r2SCAN meta-GGA predicts that a free-standing (112) slab, 0.68 nm thick, of niobium arsenide (I4_1md) (6 atomic layers, unlike faces with the top one Nb-terminated, with 3.2 H atoms/nm² adsorbed in an ordered layer on the top face, 300 K, current along [1-10], by projection on atomic spheres) (remark: magnetic here, unlike the bulk, perhaps spuriously; functionals differ widely on its moments; gapped, so only thermal carriers conduct and the value is very unsure) has a layer-resolved ballistic conductance fraction (layer 6 from the top, As plane) of 2.4 %.

HSE06 hybrid DFT predicts that Ti on Zr's site in monoclinic ZrO2 (P21/c) (net spin 0 μB at charge 0 and 1 μB at charge -1) (remark: the host also self-traps holes; such barriers missed their lab check, and real ones can be far lower) has a height of the crossing point above the initial-state minimum in the configuration coordinate diagram, hole capture at q = -1 of 2.38 eV and a hole capture barrier from Marcus theory (initial charge state -1) of 1.74 eV.

LAK ΔSCF on r²SCAN geometries gives a metal with a share of the trapped electrons at interstitial H (charge -1; with two electrons trapped on metals) in amorphous In-Ga-O with In:Ga = 1:1 (remark: not checked against measurements; a learned potential made the glass; some sites may ionize in a larger cell; most sites include a lasting rearrangement of the glass; most sites are probably less stable than at charge +1) an intersite spread in the chemical shift of the Ga 2p photoelectron binding energy (1σ, restricted to the 11 sites where that atom is Ga) of 0.34 eV.

HSE06 (partly with r²SCAN force constants) + T-matrix and Boltzmann transport predicts that In-site Mo in wurtzite indium nitride (charge +3, no free-carrier scattering, 1e20 defects/cm³, averaged over directions) (remark: the same calculation in r2SCAN missed its lab check on dopants that give free carriers; the defect's scattering is probably a little low; the change in the bonds probably reaches beyond the atoms calculated; from a small supercell, whose images affect the defect strongly) has a lattice thermal conductivity suppression (1 − κ_L/κ_L,0) at room temperature of 58 % and an additional thermal resistivity at room temperature of 10 m K/kW.

r²SCAN+rVV10 predicts that an individual tungsten atom adsorbed on the (111) surface of gold under an equibiaxial compressive strain of 3% (remark: this method missed its lab check on metal adatoms; a lower site may have been missed; the adatom is metastable, as it's lower once it enters or rearranges the surface) has an adsorption energy relative to the free atom (negative = bound) of -3.130 eV.

G0W0@ωB97X-D3(BJ)//ωB97X-D3(BJ) predicts that gaseous LuCl (name: lutetium monochloride) (remark: not checked against measurements) has a binding energy of occupied level 1, counted from the highest, with levels of like energy grouped of 7.1 eV, a binding energy of occupied level 2, counted from the highest, with levels of like energy grouped of 11.6 eV, a binding energy of occupied level 3, counted from the highest, with levels of like energy grouped of 12.5 eV, a binding energy of occupied level 4, counted from the highest, with levels of like energy grouped of 17.7 eV, a binding energy of occupied level 5, counted from the highest, with levels of like energy grouped of 23.9 eV and a binding energy of occupied level 6, counted from the highest, with levels of like energy grouped of 37.6 eV.

PBEsol on r²SCAN+rVV10 geometries predicts that a substrate-free ZrO2 film 6 cation layers thick, cut parallel to the (101) plane of the tetragonal P42/nmc crystal (indexed on a 3.6 × 3.6 × 5.2 Å cell, with 2 H2O taken up on each face, doped with 1 La for Zr and 1 interstitial H per 45 Å² cell, dopants in the outermost cation layer) (remark: not checked against measurements; includes a lasting rearrangement of the host; sensitive to the arrangement of H) has a change in E_vac(dopant side) − E_vac(far side) due to doping of -0.47 eV.

r²SCAN+rVV10 gives the reaction Si-CH3 + H2S → Si-SH + CH4 of one molecule with one Si-CH3 bond in porous organosilicate glass (SiCOH) with two methyl groups to three Si (modelled as Si27C18O45H54) (at one 1.84 Å bond picked as typical, with the attacked Si bonded to 3 O and 1 C, and the leaving C to 3 H and 1 Si at angles of 110°, 111° and 111° to the bond, with the molecule beside it, before it reacts) (remark: the glass is a bond-switching model) an internuclear distance r between the attacked silicon and the leaving carbon of 1.84 angstrom, a distance between the attacked Si and the S of the molecule of 4.75 angstrom, a separation between the incoming molecule's S and the transferred H of 1.34 angstrom and a distance of the transferred hydrogen atom from the leaving carbon atom of 3.52 angstrom.

DFT (PBEsol) gives antipolar orthorhombic (Pbca) HfO2 with In on 6.25% of the cation sites and compensating vacancies on 1.56% of the O sites (clamped to the polar phase's (001) plane at 0% biaxial strain, in its own lowest orientation, one quasi-random Hf30In2O63 cell) (remark: not checked against measurements) a smallest pseudocubic lattice constant of 5.028 angstrom, an intermediate axis length of the pseudocubic unit cell of 5.042 angstrom and a pseudocubic long-axis length of 5.231 angstrom.

r2SCAN meta-GGA gives an O atom (bonded to 2 Ga and 2 Zn; 2.87 Å from the defect) at an O vacancy (charge +2; the missing O was bonded to 1 Ga and 2 Zn; nearest metals Ga at 2.2 Å, Zn at 2.4 Å, Zn at 2.6 Å, Ga at 3.2 Å and Ga at 3.5 Å) in amorphous InGaZnO_x (In/Ga/Zn molar ratio 1/4/1) (remark: not checked against measurements; a learned potential made the glass; includes a lasting rearrangement of the glass; without the cell's charged background, about 0.2 eV higher per unit of positive charge; with the core hole its sign may differ) an O 1s binding energy shift in the initial-state approximation, relative to the O mean in the pristine film of 0.58 eV and a defect-induced initial-state shift in the O 1s binding energy of the same atom of 0.30 eV.

HSE06-D3(BJ)//r²SCAN+rVV10 predicts that the etch step (*Ge)GeCl3 + *Si-Cl → *Ge-*Si + GeCl4(g), where the two that stay were already bonded before the step (GeCl4 leaving, with a neighbour's Cl; once the site has reacted with 2 HCl) on Cl-terminated Si0.5Ge0.5(100)-(2×1) with one Cl per dimer atom (at the Ge that starts bonded to Cl at 2.15, Cl at 2.15, Cl at 2.16 and Ge at 2.49 Å, whose 2.49 Å bond breaks, 1.22 nm² cell) (remark: r2SCAN+rVV10 missed its lab check on barriers; a better way to the gas may need less; includes the strain of a crowded layer; one random arrangement of the alloy) has an effective activation energy E_a,eff (largest rise from any state to any subsequent state, desorption included) of 2.10 eV.

transition-state theory with Eckart tunneling on ωB97M-V//ωB97X-D3(BJ) gives the gas-phase protolysis Ru(C2H5)Cp(CO)2 + CH3SH → Ru(C2H5)(CH3S)(CO)2 + CpH (remark: this method missed its lab check on rates; part of the path wasn't followed, so the barrier may be higher) a log10 of the high-pressure-limit rate constant (cm³ molecule⁻¹ s⁻¹) at 100 °C of -32.9, a log10 of the high-pressure-limit rate constant (cm³ molecule⁻¹ s⁻¹) at 200 °C of -29.1, a log10 of the high-pressure-limit rate constant (cm³ molecule⁻¹ s⁻¹) at 300 °C of -26.6 and a log10 of the high-pressure-limit rate constant (cm³ molecule⁻¹ s⁻¹) at 400 °C of -24.9.

r2SCAN meta-GGA predicts that an O atom (bonded to 1 In, 2 Ga and 1 Zn; 2.51 Å from the defect) at interstitial H (charge +1; as a hydroxyl; nearest metals Ga at 2.4 Å, Ga at 2.5 Å, Zn at 2.9 Å, In at 3.1 Å and Ga at 3.2 Å) in amorphous InGaZnO_x (In/Ga/Zn molar ratio 1/2/1) (remark: not checked against measurements; a learned potential made the glass; without the cell's charged background, about 0.2 eV higher per unit of positive charge; with the core hole its sign may differ) has an O 1s binding energy shift in the initial-state approximation, relative to the O mean in the pristine film of 0.50 eV and a defect-induced initial-state shift in the O 1s binding energy of the same atom of -0.11 eV.

DFT (PBEsol) predicts that Sn2 cluster adsorbed on clean GaAs(110) (lowest form found, unreacted with the surface) (remark: the same calculation in r2SCAN+rVV10 missed its lab check; the program warned about an electronic state) has an E_b/n relative to isolated gas-phase atoms (positive = bound) of 3.05 eV.

transition-state theory on RPBE//r²SCAN+rVV10 predicts that the reaction O-AlMeCl* + H2O → O-AlCl(OH)* + CH4 (co-reactant's ligand exchange; following O-H* + AlMe2Cl → O-AlMeCl* + CH4; the grafted Al is bonded to one O and one OH of the surface) on hydroxylated monoclinic HfO2(-111), with 2.3 terminal OH and 2.3 bridging OH per nm² (1.31 nm² cell) (remark: r2SCAN+rVV10 missed its lab check on barriers; a higher saddle may lie on the way; a lower path may exist; the barrier may be largely the molecule's release from another site) has a log10 of the rate in s⁻¹ per unoccupied site for gas-phase reactant at 1 Torr crossing the barrier at 300 °C of -5.5, a log10 of the rate in s⁻¹ per unoccupied site for gas-phase reactant at 1 Torr crossing the barrier at 400 °C of -4.4, a base-10 logarithm of the rate constant (s⁻¹) at 100 °C, with the adsorbed state as the initial state of -6.8, a base-10 logarithm of the rate constant (s⁻¹) at 200 °C, with the adsorbed state as the initial state of -2.6, a base-10 logarithm of the rate constant (s⁻¹) at 300 °C, with the adsorbed state as the initial state of 0.1 and a base-10 logarithm of the rate constant (s⁻¹) at 400 °C, with the adsorbed state as the initial state of 2.0.

r2SCAN meta-GGA gives a Zn atom (bonded to 4 O; 3.66 Å from the defect) at an O vacancy (charge +2; the missing O was bonded to 2 In and 1 Ga; nearest metals In at 1.7 Å, Ga at 2.1 Å, In at 2.5 Å, Ga at 2.8 Å and Zn at 3.0 Å) in amorphous In-Ga-Zn oxide (In:Ga:Zn = 2:3:1) (remark: not checked against measurements; a learned potential made the glass; includes a lasting rearrangement of the glass; without the cell's charged background, about 0.2 eV higher per unit of positive charge; with the core hole its sign may differ) a Zn 1s binding energy shift in the initial-state approximation, relative to the Zn mean in the pristine film of -0.40 eV and a defect-induced initial-state shift in the Zn 1s binding energy of the same atom of -0.01 eV.

RPBE on r²SCAN geometries predicts that Ca diffusion by exchange with a vacancy in cobalt disilicide (Fm-3m) (on Si's site, paired with a vacancy of Si) (remark: not checked against measurements; the host rearranges differently round the pair and the lone vacancy) has a vacancy–solute binding energy, positive for attraction of 2.88 eV.

r2SCAN meta-GGA gives Rh diffusion by exchange with a vacancy in molybdenum monocarbide (P-6m2) (on Mo's site, paired with a vacancy of Mo) (remark: not checked against measurements) a vacancy–solute binding energy, positive for attraction of 0.51 eV.

HSE06 hybrid DFT gives Sn-site Re in rutile tin dioxide (net spin 2 μB at charge +1 and 3 μB at charge 0) (remark: such values missed their lab check) a photoluminescence linewidth at 0 K for recombination of a valence-band hole with the defect in charge state 0 of 0.53 eV.

r²SCAN with half a core hole gives an O atom (of a hydroxyl; neighbours Ga at 1.95 Å (which has 4 O), In at 2.20 Å (5 O), In at 2.35 Å (6 O); H at 0.990 Å; 0.99 Å from the defect) at interstitial H (charge +1; as a hydroxyl; nearest metals Ga at 2.4 Å, In at 2.5 Å, In at 2.8 Å, In at 2.9 Å and In at 3.0 Å) in amorphous InGaZnO_x (In/Ga/Zn molar ratio 3/2/1) (1 eV broadening, energy scale calibrated to ZnO's measured peak) (remark: not checked against measurements; a learned potential made the glass) a peak photoabsorption cross section in the single-peaked O K-edge spectrum of 1.31 Mb.

PBE0-D3(BJ)//ωB97X-D3(BJ) predicts that the gas-phase protolysis Ru(MeCp)2 + HI → Ru(MeCp)I + MeCpH (MeCpH: 1-methylcyclopentadiene) (remark: the same calculation in ωB97M-V missed its lab check on activation energies; the saddle lies below the separated products) has an activation enthalpy at 298 K relative to the separated reactants on the singlet surface of 92.8 kJ/mol.

PBE0-D3(BJ)//ωB97X-D3(BJ) predicts that the gas-phase dissociative ionization e⁻ + LaPhCl2 → LaCl2 + Ph⁺ + 2 e⁻ (remark: not checked against measurements) has a reaction threshold energy from thermochemistry at 0 K of 11.51 eV.

RPBE//rev-vdW-DF2 gives the reaction Ti(CH3)2Cp2* → Ti(CH2)(CH3)Cp2* + H* on Si-terminated C54-TiSi2(111) precovered with 3.9 N(CH3)2 per nm² (1.82 nm² cell) (remark: the barrier may be too high, as the path starts above the reactants' lowest state; the layer rearranges into a higher form than its reference, and a lower one may exist; the search may have missed a lower arrangement of the layer; only an estimate, as no saddle converged; the reactant is unbound in this method, so this means little) an E_a from the adsorbed reactant of 3.99 eV.

rev-vdW-DF2 predicts that the reaction Ru(C2H5)Cp(CO)2* → RuCp(CO)2* + C2H5* on Ru(0001) precovered with 7.5 CO per nm² (1.59 nm² cell) (remark: this method missed its lab check on clean surfaces' barriers) has an E_a from the adsorbed reactant of 0.50 eV, a transition-state level on the energy profile, with the gas-phase reactant as zero of -2.00 eV and a transition-state destabilisation relative to the clean surface, both energies referenced to the gas (positive = less stable) of 0.38 eV.

LC-ωPBE-D3(BJ)/SMD//B3LYP-D4 gives aqueous-phase scission of the tungsten–oxygen bond in WO2(OH)-OWO2OH (a molecular model for WO3) by the HF2⁻ ion (4 further explicit waters, etchant at 1 mol/L, a path on which the metal first binds the new group) (remark: this method missed its lab check; the metal has fewer neighbors than in many solids, so may react far more easily than its film; the metal may hold too few waters; ωB97M-V's barriers on metals are below measured ones; forms with a further bridge, which can be much lower, were left out) a maximum Gibbs energy rise from the reactants or any minimum to a later transition state at 25 °C of 51.9 kJ/mol and a log₁₀(k_TST/s⁻¹) per bond (25 °C, [etchant] = 1 M) of 3.7.

PBEsol on r²SCAN+rVV10 geometries predicts that a substrate-free ZrO2 film with a thickness of 6 cation layers, cut parallel to the (001) plane of the polar Pca21 crystal (polar axis c, 1×2 cell, with 2 × (OH⁻ added on the positive face and H⁺ added on the negative face), doped with 1 Al for Zr and 1 F for O per 53 Å² cell, dopants in the outermost cation layer at the polarization's negative face) (remark: the same calculation in r2SCAN+rVV10 missed its lab check; includes a rearrangement of a face with the dopants in the middle) has an Al segregation energy with respect to the middle of the slab (negative values favor segregation) of -1.059 eV per Al.

rev-vdW-DF2 gives SiH3SiH2SiH2 on NbSi2(10-12) with Si termination and an Nb precoverage of 16.9 per nm² (1.53 nm² cell) (remark: the surface itself rearranges; the layer rearranges into a lower form than its reference; an adsorbed state may be short-lived; the layer is metastable) a Bader net charge Q_ads of -1.54 e, an adsorption-induced work function change of 0.19 eV and a highest-frequency harmonic mode of the adsorbate of 2117 1/cm.

r2SCAN meta-GGA predicts that an O atom (bonded to 4 In; 3.13 Å from the defect) at interstitial H (charge -1; as H on metal; nearest metals In at 1.8 Å, In at 2.8 Å, Zn at 2.9 Å, Ga at 3.2 Å and In at 3.2 Å) in amorphous InGaZnO_x (In/Ga/Zn molar ratio 10/1/1) (remark: not checked against measurements; a learned potential made the glass; usually not the lowest form at this charge; includes a lasting rearrangement of the glass; without the cell's charged background, about 0.2 eV higher per unit of positive charge; with the core hole its sign may differ) has an O 1s binding energy shift in the initial-state approximation, relative to the O mean in the pristine film of -0.15 eV and a defect-induced initial-state shift in the O 1s binding energy of the same atom of 0.06 eV.

r²SCAN on r²SCAN+rVV10 geometries gives a surface N atom (bonded to 3 Al, and to Si of the adsorbate; 0.1 Å above the adsorbate-free surface's top heavy atom; one of 2 alike) beside reacted trisilylamine (split into H7NSi3 (on N) and 2 × H (on Al)) on clean AlN(10-10) (coverage 1.08 per nm²) (remark: other products may be lower) a Q_Bader of N (ground state) of -2.39 e and a N Bader charge (core-hole state, incl. hole charge) of -1.78 e.

ωB97M-V//ωB97X-D3(BJ) gives the reactant complex of the gas-phase protolysis Zr(CH3O)2Cl2 + CH3OH → Zr(CH3O)3Cl + HCl (singlet) (remark: not checked against measurements) an enthalpy change from the free reactants at 298 K of -68.8 kJ/mol.

rev-vdW-DF2 gives an ordered monolayer of the phosphonic acid C18H39O3P (R-PO(OH)2 → RPO3H* + ½ H2, R = octadecyl) on bare WC(0001), ending in W (3.9 molecules per nm², 2 per cell) a number of gauche dihedrals in the tail chains of 0 per cell, an average number of bonds between adsorbate and surface, N_b of 3 per molecule and an avg. bond length, adsorbate O to substrate W of 2.26 angstrom.

r²SCAN ΔSCF predicts that a Zn atom (with a share of the trapped electrons; neighbours O at 2.00, 2.08 and 2.24 Å; nearest metal Zn at 2.44 Å; 1.53 Å from the defect) at an O vacancy (charge 0; the missing O was bonded to 3 Zn; nearest metals Zn at 1.5 Å, Zn at 1.7 Å, Zn at 1.7 Å, Zn at 2.9 Å and Zn at 3.2 Å) in amorphous In-Zn-O with In:Zn = 1:2 (remark: not checked against measurements; a learned potential made the glass) has a ΔE_B(Zn 2p) with respect to the pristine-film Zn average of 0.35 eV.